Simulation summary

| Formula | Symmetry | Theory | Remark | Bi₂Sb₂Se₃Te₃–Bi₂As₂Se₃Te₃ mixing energy (Pm endmembers as reference) [meV per atom] |
|---|---|---|---|---|
| monoclinic AsBi₂SbSe₃Te₃ | Pm, no. 6 | HSEsol | doubtful: it includes the strain energy of another functional's geometry | -8.161 |